Relaxed structures from a DFT study of the reaction C2H5* + H* → C2H6(g) (recombinative desorption) at two top atoms that face each other across a trough (In-C2H5 and P-H) on otherwise clean InP(110)

They can include metastable forms and reference structures, such as a clean host or a free molecule. Learned potentials proposed many of the starting structures, and made any amorphous part.

A slab (C2H18In30P30), relaxed in r2SCAN+rVV10 with the first 24 atoms held:
80
Lattice="12.4857 0 0 0 11.7716 0 0 0 27.5" pbc="T T F"
H 0 1.01 6
H 4.162 1.01 6
H 8.324 1.01 6
H 0 6.896 6
H 4.162 6.896 6
H 8.324 6.896 6
H 2.081 3.589 6.261
H 6.243 3.589 6.261
H 10.405 3.589 6.261
H 2.081 9.475 6.261
H 6.243 9.475 6.261
H 10.405 9.475 6.261
In 0 0 7.429
In 4.162 0 7.429
In 8.324 0 7.429
P 2.081 4.414 7.429
P 6.243 4.414 7.429
P 10.405 4.414 7.429
In 0 5.886 7.429
In 4.162 5.886 7.429
In 8.324 5.886 7.429
P 2.081 10.3 7.429
P 6.243 10.3 7.429
P 10.405 10.3 7.429
P 4.165 1.4 9.524
P 8.325 1.386 9.535
P 12.482 1.398 9.525
In 2.08 2.873 9.486
In 6.251 2.872 9.482
In 10.398 2.872 9.482
P 0 7.27 9.542
P 4.163 7.258 9.546
P 8.322 7.28 9.534
In 2.089 8.731 9.456
In 6.233 8.743 9.476
In 10.405 8.745 9.476
In 4.177 11.664 11.549
P 2.084 4.307 11.598
P 6.254 4.318 11.583
P 10.394 4.323 11.586
In 0.002 5.787 11.603
In 4.169 5.789 11.627
In 8.32 5.814 11.599
P 2.08 10.199 11.553
P 6.246 10.173 11.602
P 10.398 10.174 11.604
In 8.319 11.669 11.582
In 12.47 11.662 11.551
P 0.009 1.444 13.588
P 4.176 1.437 13.597
P 8.298 1.406 13.647
In 2.13 8.636 13.581
In 10.381 2.885 13.728
P 0.002 7.247 13.721
P 4.174 7.18 13.743
P 8.314 7.261 13.72
In 6.2 8.704 13.736
In 10.404 8.717 13.743
In 2.112 2.942 13.794
In 6.23 2.958 13.772
In 8.325 11.304 15.306
In 4.407 11.418 15.292
In 12.258 11.418 15.269
In 0.033 5.311 15.383
In 8.28 5.337 15.387
P 2.088 10.354 15.566
In 4.147 5.688 15.897
P 2.102 4.101 16.011
P 6.204 4.125 15.999
P 10.395 4.114 15.968
P 6.29 10.004 16
P 10.373 10.012 16.001
H 2.088 9.494 16.689
H 4.817 7.773 17.548
C 4.027 7.022 17.632
H 3.07 7.548 17.554
C 4.12 6.25 18.944
H 3.325 5.505 19.029
H 5.069 5.714 19.026
H 4.044 6.909 19.815
